crystal & symmetry & system & functional & remark & result & experiment \\
\hline
MnYB$_{4}$ & Pbam & - & PBE & - & magnetization M 0.2 μB/atom & - \\
CdSe (cadmium(II) selenide) & P6$_{3}$/mmc & - & rev-vdW-DF2 & - & Hill-averaged shear modulus G$_{H}$ 12.89 GPa; modulus of elasticity (Hill average) 35.61 GPa; Voigt-Reuss-Hill Poisson ratio ν$_{VRH}$ 0.381 & CdSe (P63mc): shear modulus = 15.3 GPa, Young's modulus = 41 GPa (polycrystal, 298 K), Poisson's ratio = 0.37 \\
Ga$_{4}$Pd$_{2}$Sc & R-3m & +2% uniaxial deformation along [11-20] & AM05 & - & electronic DOS in a window of about ±0.2 eV centered on the Fermi energy 0.345 states/eV per atom & - \\
ZnAuSr$_{2}$ & P2$_{1}$/m & under biaxial strain of +0.75% in the (001) plane & r2SCAN & - & cell volume per atom 31 Å³ per atom & - \\
hexagonal SrNiO3 & P63/mmc & - & PBEsol & doubtful: two programs disagree under PBEsol & reflectivity R(λ = 589 nm) 40.04 %; extinction coefficient at 589 nm 1.545; real refractive index (193 nm) 1.128 & - \\
Cd$_{3}$PbS$_{4}$ & Pm & under biaxial strain of +1.5% in the (001) plane & HSE06 & - & cell volume per atom 28 Å³ per atom & - \\
Ir$_{3}$Nb & Pm-3m & - & optB88-vdW & - & bulk modulus B$_{0}$ 314 GPa & - \\
Mg2ZrTiO6 & P4/mmm & - & r2SCAN & - & E$_{f}$ -2.7 eV per atom & - \\
NiPt$_{2}$Fe$_{8}$Mn & Pmm2 & - & PET-OMat-S (machine-learned potential) & - & lowest zone-center optical phonon frequency (negative if imaginary) 69.54 cm⁻¹ & - \\
Cu$_{3}$Rh & I4/mmm & - & PBEsol & - & electronic DOS in a window of about ±0.2 eV centered on the Fermi energy 0.702 states/eV per atom; average Fermi velocity 2.208 10⁵ m/s & - \\
C$_{9}$H$_{9}$ClO$_{3}$ & P2$_{1}$ & pressurized to 1.5 GPa & rVV10 & doubtful: two programs disagree under rVV10 & direction-averaged hole mass m$_{h}$ (harmonic mean) 2.140 m₀ & - \\
C$_{4}$H$_{8}$N$_{2}$O$_{4}$ & C2/m & under +3.6% shear between [100] and [010] & LDA & doubtful & direction-averaged hole mass m$_{h}$ (harmonic mean) 5.567 m₀ & - \\
GaIn$_{2}$As$_{3}$ & Immm & - & RPA@r2SCAN & - & E$_{f}$ -0.1 eV per atom & - \\
Na2SiMoN4 & I-4 & +1.5% biaxial strain in the (001) plane & PBEsol & doubtful & direction-averaged hole mass m$_{h}$ (harmonic mean) 1.628 m₀ & - \\
Sc3HfN4 & Cmmm & -2% uniaxial strain along [001] & PBEsol & - & electronic DOS in a window of about ±0.2 eV centered on the Fermi energy 0.138 states/eV per atom; strain-induced change in total energy 6.396 meV/atom; uniaxial stress (tension positive) -8.963 GPa & - \\
NiZr$_{2}$AsP & P6$_{3}$/mmc & - & LAK & - & electronic DOS in a window of about ±0.2 eV centered on the Fermi energy 0.183 states/eV per atom & - \\